Relaxed structures from a DFT study of these cases:
- MoF6 adsorbed on bare Ir(111)
- the reaction MoF6 → MoF5* + F* on bare Ir(111)

They can include metastable forms and reference structures, such as a clean host or a free molecule. Learned potentials proposed many of the starting structures, and made any amorphous part.

A slab (F6Ir64Mo), relaxed in r2SCAN+rVV10 with the first 32 atoms held:
71
Lattice="10.8437 0 0 -5.4218 9.3909 0 0 0 25" pbc="T T F"
Ir 0 1.565 6
Ir 2.711 1.565 6
Ir 5.422 1.565 6
Ir 8.133 1.565 6
Ir -1.356 3.913 6
Ir 1.356 3.913 6
Ir 4.066 3.913 6
Ir 6.777 3.913 6
Ir -2.711 6.261 6
Ir 0 6.261 6
Ir 2.711 6.261 6
Ir 5.422 6.261 6
Ir -4.066 8.608 6
Ir -1.356 8.608 6
Ir 1.356 8.608 6
Ir 4.066 8.608 6
Ir 1.356 0.783 8.214
Ir 4.066 0.783 8.214
Ir 6.777 0.783 8.214
Ir 9.488 0.783 8.214
Ir 0 3.13 8.214
Ir 2.711 3.13 8.214
Ir 5.422 3.13 8.214
Ir 8.133 3.13 8.214
Ir -1.356 5.478 8.214
Ir 1.356 5.478 8.214
Ir 4.066 5.478 8.214
Ir 6.777 5.478 8.214
Ir -2.711 7.826 8.214
Ir 0 7.826 8.214
Ir 2.711 7.826 8.214
Ir 5.422 7.826 8.214
Ir 0.001 -0.001 10.4
Ir 5.415 -0.001 10.4
Ir 8.129 0.003 10.381
Ir 1.352 2.35 10.387
Ir 4.064 2.35 10.388
Ir 6.775 2.349 10.383
Ir 9.484 2.349 10.382
Ir -2.714 4.703 10.401
Ir -0.002 4.697 10.387
Ir 2.708 4.697 10.389
Ir 5.419 4.697 10.387
Ir -4.066 7.046 10.413
Ir -1.36 7.046 10.414
Ir 1.354 7.045 10.387
Ir 4.063 7.045 10.387
Ir -2.713 9.389 10.414
Ir -0.006 1.575 12.562
Ir 2.71 1.589 12.56
Ir 5.428 1.576 12.562
Ir 8.133 1.565 12.565
Ir -1.349 3.903 12.562
Ir 1.356 3.913 12.567
Ir 4.067 3.913 12.568
Ir 6.771 3.903 12.562
Ir -2.711 6.242 12.592
Ir 0.021 6.248 12.561
Ir 5.401 6.249 12.561
Ir 2.712 6.26 12.568
Ir -4.083 8.618 12.59
Ir -1.34 8.617 12.589
Ir 1.368 8.607 12.562
Ir 4.055 8.608 12.562
F -2.711 6.326 14.905
F -4.012 8.58 14.908
F -1.4 8.584 14.886
Mo -2.697 7.836 16.089
F -4.019 7.072 17.108
F -1.351 7.064 17.067
F -2.689 9.384 17.071

A slab (F6Ir64Mo), relaxed in r2SCAN+rVV10 with the first 32 atoms held:
71
Lattice="10.8437 0 0 -5.4218 9.3909 0 0 0 25" pbc="T T F"
Ir 0 1.565 6
Ir 2.711 1.565 6
Ir 5.422 1.565 6
Ir 8.133 1.565 6
Ir -1.356 3.913 6
Ir 1.356 3.913 6
Ir 4.066 3.913 6
Ir 6.777 3.913 6
Ir -2.711 6.261 6
Ir 0 6.261 6
Ir 2.711 6.261 6
Ir 5.422 6.261 6
Ir -4.066 8.608 6
Ir -1.356 8.608 6
Ir 1.356 8.608 6
Ir 4.066 8.608 6
Ir 1.356 0.783 8.214
Ir 4.066 0.783 8.214
Ir 6.777 0.783 8.214
Ir 9.488 0.783 8.214
Ir 0 3.13 8.214
Ir 2.711 3.13 8.214
Ir 5.422 3.13 8.214
Ir 8.133 3.13 8.214
Ir -1.356 5.478 8.214
Ir 1.356 5.478 8.214
Ir 4.066 5.478 8.214
Ir 6.777 5.478 8.214
Ir -2.711 7.826 8.214
Ir 0 7.826 8.214
Ir 2.711 7.826 8.214
Ir 5.422 7.826 8.214
Ir 8.13 0.002 10.381
Ir 10.84 0.003 10.381
Ir 1.353 2.349 10.384
Ir 4.064 2.349 10.391
Ir 6.775 2.349 10.384
Ir 9.485 2.349 10.382
Ir -2.713 4.703 10.403
Ir -0.002 4.703 10.402
Ir 2.708 4.697 10.391
Ir 5.419 4.697 10.391
Ir -4.064 7.042 10.403
Ir -1.357 7.044 10.419
Ir 1.348 7.042 10.402
Ir 4.064 7.045 10.384
Ir -2.709 9.389 10.403
Ir -0.008 9.389 10.403
Ir -0.001 1.564 12.565
Ir 2.705 1.576 12.564
Ir 5.427 1.577 12.564
Ir 8.134 1.564 12.565
Ir -1.355 3.891 12.559
Ir 1.363 3.903 12.564
Ir 4.066 3.913 12.57
Ir 6.77 3.902 12.564
Ir -2.73 6.249 12.588
Ir 0.021 6.248 12.588
Ir 2.723 6.259 12.564
Ir 5.41 6.26 12.564
Ir -4.087 8.62 12.558
Ir -1.355 8.631 12.589
Ir 1.375 8.62 12.559
Ir 4.066 8.61 12.565
F -2.658 6.285 14.887
F -0.053 6.292 14.9
F -1.356 8.55 14.885
Mo -1.362 7.047 16.083
F -1.361 5.511 17.084
F -2.71 7.821 17.054
F -0.033 7.826 17.077

A slab (F6Ir64Mo), relaxed in r2SCAN+rVV10 with the first 32 atoms held:
71
Lattice="10.8437 0 0 -5.4218 9.3909 0 0 0 25" pbc="T T F"
Ir 0 1.565 6
Ir 2.711 1.565 6
Ir 5.422 1.565 6
Ir 8.133 1.565 6
Ir -1.356 3.913 6
Ir 1.356 3.913 6
Ir 4.066 3.913 6
Ir 6.777 3.913 6
Ir -2.711 6.261 6
Ir 0 6.261 6
Ir 2.711 6.261 6
Ir 5.422 6.261 6
Ir -4.066 8.608 6
Ir -1.356 8.608 6
Ir 1.356 8.608 6
Ir 4.066 8.608 6
Ir 1.356 0.783 8.214
Ir 4.066 0.783 8.214
Ir 6.777 0.783 8.214
Ir 9.488 0.783 8.214
Ir 0 3.13 8.214
Ir 2.711 3.13 8.214
Ir 5.422 3.13 8.214
Ir 8.133 3.13 8.214
Ir -1.356 5.478 8.214
Ir 1.356 5.478 8.214
Ir 4.066 5.478 8.214
Ir 6.777 5.478 8.214
Ir -2.711 7.826 8.214
Ir 0 7.826 8.214
Ir 2.711 7.826 8.214
Ir 5.422 7.826 8.214
Ir 2.715 0.002 10.377
Ir -1.356 2.349 10.387
Ir 6.775 2.347 10.39
Ir 1.357 2.377 10.422
Ir 4.063 2.355 10.392
Ir 0.008 4.702 10.424
Ir 2.71 4.707 10.396
Ir 5.417 4.7 10.385
Ir 8.131 4.697 10.386
Ir -1.341 7.039 10.411
Ir 1.354 7.041 10.392
Ir 4.055 7.04 10.38
Ir 6.769 7.046 10.384
Ir 0.021 9.378 10.427
Ir 2.699 9.381 10.411
Ir 5.415 9.39 10.383
Ir -0.005 1.555 12.566
Ir 2.716 1.551 12.563
Ir 5.417 1.577 12.567
Ir 8.136 1.58 12.565
Ir -1.385 3.891 12.558
Ir 1.365 3.889 12.615
Ir 4.096 3.903 12.563
Ir 6.78 3.914 12.567
Ir -2.735 6.263 12.56
Ir -0.04 6.26 12.57
Ir 5.427 6.259 12.563
Ir -4.063 8.611 12.562
Ir -1.383 8.624 12.558
Ir 1.368 8.621 12.626
Ir 4.096 8.615 12.556
Ir 2.72 6.269 12.726
F 0.255 6.24 14.581
F 1.55 4.266 14.7
F 1.585 8.241 14.653
Mo 2.337 6.196 15.067
F 3.663 7.372 15.577
F 3.591 4.986 15.66
F 1.371 6.483 16.633

A slab (F6Ir64Mo), relaxed in r2SCAN+rVV10 with the first 32 atoms held:
71
Lattice="10.8437 0 0 -5.4218 9.3909 0 0 0 25" pbc="T T F"
Ir 0 1.565 6
Ir 2.711 1.565 6
Ir 5.422 1.565 6
Ir 8.133 1.565 6
Ir -1.356 3.913 6
Ir 1.356 3.913 6
Ir 4.066 3.913 6
Ir 6.777 3.913 6
Ir -2.711 6.261 6
Ir 0 6.261 6
Ir 2.711 6.261 6
Ir 5.422 6.261 6
Ir -4.066 8.608 6
Ir -1.356 8.608 6
Ir 1.356 8.608 6
Ir 4.066 8.608 6
Ir 1.356 0.783 8.214
Ir 4.066 0.783 8.214
Ir 6.777 0.783 8.214
Ir 9.488 0.783 8.214
Ir 0 3.13 8.214
Ir 2.711 3.13 8.214
Ir 5.422 3.13 8.214
Ir 8.133 3.13 8.214
Ir -1.356 5.478 8.214
Ir 1.356 5.478 8.214
Ir 4.066 5.478 8.214
Ir 6.777 5.478 8.214
Ir -2.711 7.826 8.214
Ir 0 7.826 8.214
Ir 2.711 7.826 8.214
Ir 5.422 7.826 8.214
Ir -0.002 0.002 10.378
Ir -1.357 2.373 10.419
Ir 1.351 2.359 10.394
Ir 4.064 2.35 10.388
Ir 6.778 2.352 10.389
Ir -2.698 4.706 10.436
Ir -0.002 4.7 10.392
Ir 2.704 4.701 10.388
Ir 5.423 4.698 10.387
Ir -4.048 7.035 10.419
Ir -1.355 7.042 10.393
Ir 1.341 7.039 10.39
Ir 4.059 7.045 10.388
Ir -2.706 9.386 10.396
Ir -0.001 9.387 10.388
Ir 2.707 9.39 10.389
Ir 0.007 1.547 12.561
Ir 8.122 1.548 12.564
Ir 2.71 1.565 12.566
Ir 5.423 1.57 12.566
Ir -1.346 3.893 12.6
Ir 1.387 3.901 12.566
Ir 4.071 3.913 12.566
Ir 6.747 3.896 12.562
Ir -2.724 6.279 12.598
Ir 2.716 6.263 12.563
Ir 5.401 6.261 12.563
Ir -4.08 8.624 12.561
Ir -1.35 8.642 12.565
Ir 1.36 8.612 12.563
Ir 4.068 8.609 12.564
Ir 0 6.259 12.727
F -1.191 4.18 14.599
F -2.396 6.271 14.597
Mo -0.22 6.135 15.133
F 1.012 4.747 15.403
F -0.804 7.899 15.395
F 1.345 7.039 15.573
F -1.163 5.595 16.625

A slab (F6Ir64Mo), relaxed in r2SCAN+rVV10 with the first 32 atoms held:
71
Lattice="10.8437 0 0 -5.4218 9.3909 0 0 0 25" pbc="T T F"
Ir 0 1.565 6
Ir 2.711 1.565 6
Ir 5.422 1.565 6
Ir 8.133 1.565 6
Ir -1.356 3.913 6
Ir 1.356 3.913 6
Ir 4.066 3.913 6
Ir 6.777 3.913 6
Ir -2.711 6.261 6
Ir 0 6.261 6
Ir 2.711 6.261 6
Ir 5.422 6.261 6
Ir -4.066 8.608 6
Ir -1.356 8.608 6
Ir 1.356 8.608 6
Ir 4.066 8.608 6
Ir 1.356 0.783 8.214
Ir 4.066 0.783 8.214
Ir 6.777 0.783 8.214
Ir 9.488 0.783 8.214
Ir 0 3.13 8.214
Ir 2.711 3.13 8.214
Ir 5.422 3.13 8.214
Ir 8.133 3.13 8.214
Ir -1.356 5.478 8.214
Ir 1.356 5.478 8.214
Ir 4.066 5.478 8.214
Ir 6.777 5.478 8.214
Ir -2.711 7.826 8.214
Ir 0 7.826 8.214
Ir 2.711 7.826 8.214
Ir 5.422 7.826 8.214
Ir 2.707 0.002 10.381
Ir 10.841 0.002 10.381
Ir 1.352 2.349 10.382
Ir 4.064 2.349 10.384
Ir 6.775 2.349 10.391
Ir 9.485 2.349 10.384
Ir -0.002 4.703 10.402
Ir 2.708 4.702 10.402
Ir 5.419 4.697 10.391
Ir 8.13 4.697 10.391
Ir -1.353 7.042 10.402
Ir 1.354 7.045 10.419
Ir 4.059 7.042 10.402
Ir 6.775 7.045 10.384
Ir 0.002 9.389 10.403
Ir 2.703 9.389 10.403
Ir 0.002 1.564 12.565
Ir 2.71 1.564 12.565
Ir 5.416 1.576 12.564
Ir 8.138 1.577 12.564
Ir -1.362 3.903 12.565
Ir 1.355 3.891 12.559
Ir 4.074 3.902 12.564
Ir 6.778 3.913 12.57
Ir -0.02 6.249 12.588
Ir 2.731 6.248 12.589
Ir -2.723 6.26 12.564
Ir 5.435 6.259 12.564
Ir -4.066 8.61 12.565
Ir -1.375 8.62 12.558
Ir 1.355 8.631 12.588
Ir 4.086 8.62 12.559
F 0.057 6.294 14.902
F 2.66 6.286 14.888
F 1.352 8.552 14.885
Mo 1.365 7.05 16.084
F 2.716 7.831 17.044
F 1.369 5.515 17.089
F 0.038 7.822 17.087

A slab (F6Ir64Mo), relaxed in r2SCAN+rVV10 with the first 32 atoms held:
71
Lattice="10.8437 0 0 -5.4218 9.3909 0 0 0 25" pbc="T T F"
Ir 0 1.565 6
Ir 2.711 1.565 6
Ir 5.422 1.565 6
Ir 8.133 1.565 6
Ir -1.356 3.913 6
Ir 1.356 3.913 6
Ir 4.066 3.913 6
Ir 6.777 3.913 6
Ir -2.711 6.261 6
Ir 0 6.261 6
Ir 2.711 6.261 6
Ir 5.422 6.261 6
Ir -4.066 8.608 6
Ir -1.356 8.608 6
Ir 1.356 8.608 6
Ir 4.066 8.608 6
Ir 1.356 0.783 8.214
Ir 4.066 0.783 8.214
Ir 6.777 0.783 8.214
Ir 9.488 0.783 8.214
Ir 0 3.13 8.214
Ir 2.711 3.13 8.214
Ir 5.422 3.13 8.214
Ir 8.133 3.13 8.214
Ir -1.356 5.478 8.214
Ir 1.356 5.478 8.214
Ir 4.066 5.478 8.214
Ir 6.777 5.478 8.214
Ir -2.711 7.826 8.214
Ir 0 7.826 8.214
Ir 2.711 7.826 8.214
Ir 5.422 7.826 8.214
Ir 8.133 0.005 10.376
Ir -1.359 2.374 10.422
Ir 1.351 2.352 10.389
Ir 4.065 2.351 10.387
Ir 6.777 2.37 10.41
Ir -2.714 4.704 10.396
Ir -0.016 4.696 10.411
Ir 2.71 4.698 10.386
Ir 5.429 4.706 10.428
Ir -4.067 7.045 10.385
Ir -1.37 7.038 10.386
Ir 1.347 7.043 10.385
Ir 4.089 7.033 10.423
Ir -5.421 9.388 10.39
Ir -2.712 9.389 10.385
Ir -0.004 9.387 10.385
Ir 5.41 1.543 12.56
Ir 8.133 1.531 12.557
Ir 0.006 1.558 12.566
Ir 2.713 1.568 12.566
Ir -1.334 3.909 12.62
Ir 1.371 3.909 12.566
Ir 4.034 3.899 12.56
Ir 6.761 3.877 12.57
Ir 0.02 6.282 12.559
Ir 2.698 6.262 12.565
Ir 5.416 6.282 12.619
Ir -4.057 8.64 12.559
Ir -1.355 8.612 12.564
Ir 1.36 8.609 12.563
Ir 4.058 8.618 12.563
Ir -2.711 6.269 12.728
F 6.915 4.121 14.583
F -1.565 4.261 14.704
F 5.849 6.261 14.65
Mo -2.854 5.902 15.069
F -3.213 7.643 15.564
F -1.186 6.385 15.679
F 7.266 5.208 16.639

A slab (F6Ir64Mo), relaxed in r2SCAN+rVV10 with the first 32 atoms held:
71
Lattice="10.8437 0 0 -5.4218 9.3909 0 0 0 25" pbc="T T F"
Ir 0 1.565 6
Ir 2.711 1.565 6
Ir 5.422 1.565 6
Ir 8.133 1.565 6
Ir -1.356 3.913 6
Ir 1.356 3.913 6
Ir 4.066 3.913 6
Ir 6.777 3.913 6
Ir -2.711 6.261 6
Ir 0 6.261 6
Ir 2.711 6.261 6
Ir 5.422 6.261 6
Ir -4.066 8.608 6
Ir -1.356 8.608 6
Ir 1.356 8.608 6
Ir 4.066 8.608 6
Ir 1.356 0.783 8.214
Ir 4.066 0.783 8.214
Ir 6.777 0.783 8.214
Ir 9.488 0.783 8.214
Ir 0 3.13 8.214
Ir 2.711 3.13 8.214
Ir 5.422 3.13 8.214
Ir 8.133 3.13 8.214
Ir -1.356 5.478 8.214
Ir 1.356 5.478 8.214
Ir 4.066 5.478 8.214
Ir 6.777 5.478 8.214
Ir -2.711 7.826 8.214
Ir 0 7.826 8.214
Ir 2.711 7.826 8.214
Ir 5.422 7.826 8.214
Ir -0.002 0.005 10.39
Ir 2.704 0.031 10.425
Ir 5.418 0.002 10.386
Ir 8.129 -0.001 10.389
Ir 6.773 2.349 10.385
Ir -1.356 2.352 10.385
Ir 1.351 2.351 10.385
Ir 4.052 2.354 10.43
Ir -2.708 4.699 10.384
Ir 0.008 4.691 10.387
Ir 2.703 4.692 10.396
Ir 5.399 4.69 10.411
Ir -1.354 7.042 10.385
Ir 1.361 7.034 10.411
Ir 4.044 7.032 10.422
Ir 6.771 7.045 10.377
Ir 5.451 1.545 12.561
Ir -0.033 1.559 12.558
Ir 2.695 1.55 12.621
Ir 8.128 1.567 12.566
Ir -1.358 3.912 12.564
Ir 4.107 3.918 12.571
Ir 6.801 3.914 12.558
Ir -2.712 6.263 12.563
Ir -0.029 6.268 12.559
Ir 2.702 6.28 12.619
Ir 5.45 6.28 12.556
Ir -4.072 8.595 12.563
Ir -1.35 8.598 12.565
Ir 1.351 8.624 12.565
Ir 4.069 8.619 12.568
Ir 1.348 3.909 12.729
F 3.812 3.931 14.583
F 2.492 1.939 14.651
F 2.512 5.911 14.703
Mo 1.734 3.972 15.07
F 0.406 2.792 15.569
F 0.484 5.176 15.68
F 2.698 3.695 16.639
